DFT results

We ran r2SCAN+rVV10 on an O dangling bond (backed by one Hf) with added H near the interface of amorphous HfO2 on monolayer WSe2 (at a depth of 1.3 Å in amorphous HfO2 from interface 1) (remark: one site in one model; shallow levels aren't counted; a lower structure may be missing) and found that its charge state stable throughout the bandgap of single-layer WSe2 is 0.00 e.